First-principles data

orthorhombic Na2Bi2SO3 in Imm2 | MACE-MPA-0 (machine-learned potential) (remark: doubtful: the cell and its end members may not have kept one structure) | mixing enthalpy with respect to I41/amd NaBiS2 and I41/amd NaBiO2: 58.52 meV atom⁻¹